DFT results

1. α-cristobalite SiO2(101) with 4.9 single silanols per nm², Cl atom (in C2H3Cl2HfO2; bonded to Hf; one of 2 alike) of the adsorbed product of the step O-HfCl3* + AcOH → O-HfCl2(OAc)* + HCl (earlier: HfCl4 binds at O-H and loses Cl as HCl), coverage 0.61 per nm²: r2SCAN+rVV10 (remark: the product may have lower forms) Cl-Hf bond distance 2.33 Å, z − z(top heavy atom of the adsorbate-free surface) 2.8 Å
2. gas-phase dissociative ionization e⁻ + MoF5(SMe) → MoF5 + SMe⁺ (rearranged) + 2 e⁻: B2GP-PLYP-D3(BJ)//ωB97X-D3(BJ) (remark: not checked against measurements) thermochemical threshold at 0 K 9.53 eV
3. the aqueous conversion of [Mo(C4H3O6)(OH)(H2O)2] (octahedral, triplet, ligand bound by 1 alcohol O and 2 carboxyl O, protonated at alcohol O) to [MoO(C4H4O6)(H2O)3] (octahedral, singlet, ligand bound by 1 alcohol O and 1 carboxyl O, protonated at alcohol O and carboxyl O), balanced by liquid water; ligand, in any protonation state: L-tartrate: ωB97M-V/SMD//B3LYP-D4 with no outer waters (remark: not checked against measurements) standard Gibbs energy change (ΔG°, 25 °C) 17.4 kJ mol⁻¹
4. hydroxylated α-Al2O3(0001), with 15.3 bridging OH per nm², reaction O-H* + O-In(OH)2* → (O)2In(OH)* + H2O (condensation; following O-H* + InMe3 → O-InMe2* + CH4 and then O-InMe2* + H2O → O-InMe(OH)* + CH4 and then O-InMe(OH)* + H2O → O-In(OH)2* + CH4; the grafted In is bonded to one O and two OH of the surface), 1.37 nm² cell: HSE06-D3(BJ)//r2SCAN+rVV10 slab LUMO energy relative to vacuum after the reaction step (any gaseous product removed) -1.63 eV
5. gas-phase dissociative electron attachment e⁻ + AsMe2(NHtBu) → AsMe(NHtBu)⁻ + CH3: B2GP-PLYP-D3(BJ)//ωB97X-D3(BJ) (remark: not checked against measurements) thermochemical threshold at 0 K 1.92 eV
6. RhSi (rhodium silicide) (space group Pnma, No. 62), additional atom of chlorine, on a Si site, having kicked out the Si atom: r2SCAN (remark: may depend on the cell's size) Ω_rel (supercell size: 192 sites) 20.7 Å³, nearest defect atom–Rh distance 2.26 Å, Bader charge of the Cl defect atom -0.45 e
7. p(2×1)-O/W(110) (0.5 ML, threefold hollow), C atom (in C2H5Zn; bonded to 3 H and C) of the adsorbed product of the step ZnEt2 → ZnEt* + Et*, adsorption density 0.88 nm⁻²: r2SCAN ΔSCF on r2SCAN+rVV10 geometries (remark: its lab check passed, but had no case like this; the product may have lower forms) C 1s core-level binding energy relative to EF (calibrated against one experimental peak) 284.24 eV
8. bare m-ZrO2(-111) surface, one impact of a neutral 25 eV Ar atom, incidence: normal, impact parameters: 0.79 Å (O, 1.2 Å deep) and 1.61 Å (Zr, 1.2 Å deep), slab temperature: 0 K, depth origin: topmost host atom, positive downward: r2SCAN molecular dynamics (remark: one trajectory, not a mean) distance of the incident particle from the nearest target atom 34.8 fs into the simulation 1.87 Å, distance of the incident particle from the nearest target atom 51.6 fs into the simulation 2.20 Å, distance of the incident particle from the nearest target atom 115.3 fs into the simulation 2.80 Å, distance of the incident particle from the nearest target atom 152.6 fs into the simulation 2.95 Å, distance of the incident particle from the nearest target atom 188.5 fs into the simulation 3.56 Å, distance of the incident particle from the nearest target atom 225.1 fs into the simulation 4.36 Å
9. bare Pt(111), ordered monolayer of the amine C6H7N (R-NH2 → RNH2*, R = phenyl), 5 molecules per nm², 2 per cell: r2SCAN+rVV10 on rev-vdW-DF2 geometries (remark: this kind of calculation missed its lab check; such changes were mostly too negative; not every molecule is bonded to the surface) coating-induced work function change -2.12 eV
10. diamond-cubic Ge (space group Fd-3m), As on Ge's site next to C on Ge's site, net spin 0 μB at charge +1 and 1 μB at charge 0: DD-r2SCAN (remark: a lower electronic state was found; the pair isn't bound at some charges; one vibration describes it poorly; such values missed their lab check) S (q = +1, from the q = 0 geometry) 23, effective phonon frequency ħΩ for charge state +1 in the +1/0 configuration coordinate diagram 26 meV, effective phonon frequency ħΩ for charge state 0 in the +1/0 configuration coordinate diagram 13 meV
11. NH2-terminated GaN(0001) with NH3 replacing NH2 on one in four of the top Ga atoms, C atom (in CHO2, which has no bond to the surface; bonded to H and 2 O) of reacted HCOOH (split into CHO2 (with no bond to the surface) and H (on N)), adsorption density 0.95 nm⁻²: HSE06 ΔSCF on r2SCAN+rVV10 geometries (remark: not checked against measurements; the slab has an unscreened polarization field; other products may be lower; less sure, as electrons probably drifted into a level that the hole pulls down) EB(C 1s) − EB(C 1s of gaseous HCOOH, site bonded to H and 2 O) -4.07 eV
12. NiSi (space group Pnma), As-As pair (As on Si's site), MnP type structure, 96-site supercell: PBEsol on rescaled r2SCAN geometries (remark: not checked against measurements; only an order of magnitude, with no vibrational entropy) equilibrium log₁₀[c_pair/(c1 c2)] in dilute solution at 100 °C (c1 and c2 for unpaired atoms, all concentrations per host atom) 0.8, equilibrium log₁₀[c_pair/(c1 c2)] in dilute solution at 400 °C (c1 and c2 for unpaired atoms, all concentrations per host atom) 0.7
13. amorphous InGaZnO_x (In/Ga/Zn molar ratio 1/3/2), O atom (bonded to 2 Ga and 2 Zn; 3.24 Å from the defect) at an O vacancy (charge +2; the missing O was bonded to 1 In, 1 Ga and 2 Zn; nearest metals Ga at 1.9 Å, Zn at 2.3 Å, Zn at 2.3 Å, In at 2.8 Å and Zn at 3.4 Å): r2SCAN (remark: not checked against measurements; a learned potential made the glass; without the cell's charged background, about 0.2 eV higher per unit of positive charge; with the core hole its sign may differ) initial-state O 1s binding energy relative to the average for oxygen in the defect-free film 0.67 eV, initial-state contribution to the O 1s binding energy shift, referenced to the same atom with no defect present -0.27 eV
14. free-standing SnO2(110) thin film (rutile, P42/mnm, 6 cation layers), 2×1, bare film, 2 substitutional N on O sites and 1 O vacancy in each 43 Å² cell, dopants in the surface-most cation layer: PBEsol on r2SCAN+rVV10 geometries (remark: the same calculation in r2SCAN+rVV10 missed its lab check) ΔE_seg referenced to the centre of the slab (negative favours segregation) -1.083 eV per N
15. amorphous In-Zn-O with In:Zn = 1:2, O atom (bonded to 2 In and 2 Zn; 3.83 Å from the defect) at interstitial H (charge +1; as a hydroxyl; nearest metals In at 2.5 Å, In at 2.5 Å, In at 2.6 Å, In at 2.7 Å and In at 3.5 Å): LAK on r2SCAN geometries (remark: such values missed their lab check; a learned potential made the glass; includes a lasting rearrangement of the glass; the sign means little, as η is near 1) ¹⁷O quadrupole coupling C_Q (eQV_zz/h) 2.64 MHz
16. Mo(C6H6)(CO)3 on Mo(110) with 9.1 preadsorbed O atoms per nm², 1.75 nm² of surface per periodic cell: rev-vdW-DF2 (remark: this method missed its lab check on clean surfaces; it may split as it lands) ΔΔE_ads vs. clean surface (positive = weaker binding) 0.85 eV